Crystal	Space group	Functional	Incompressibility [GPa]
MgVCl6	R-3	PBEsol	29